1. wurtzite GaN (space group P63mc), Ca on Ga's site next to Mn on Ga's site, charge 0, spin 3/2, about Cs symmetry, nucleus: Ca with 4 N at 2.21 to 2.29 Å, part of the defect, 3.17 Å from the atom with the most spin: r2SCAN on HSE06 geometries ⁴³Ca quadrupolar coupling constant CQ -1.41 MHz, Voronoi atomic spin population ρ 0.003 electrons